Computed values

Crystal & Symmetry & System & Method & ρ(300 K) [uOhm cm] \\
\hline
AlCu5Ag2 & I4/mmm, no. 139 & fixed Ag2Zn5Al cell & r2SCAN & 8 \\